DFT results

DFT (r2SCAN) gives a Zn atom (bonded to 4 O; 3.16 Å from the defect) at an O vacancy (charge +2; the missing O was bonded to 1 Ga and 2 Zn; nearest metals Zn at 2.3 Å, Ga at 2.3 Å, Ga at 3.0 Å, Zn at 3.2 Å and Ga at 3.8 Å) in low-density a-InGaZnO₄ (ρ = 5.53 g/cm³) (remark: such values missed their lab check; a learned potential made the glass; includes a lasting rearrangement of the glass) a quadrupole coupling C_Q of ⁶⁷Zn of 33.9 MHz and a field-gradient asymmetry η of 0.60.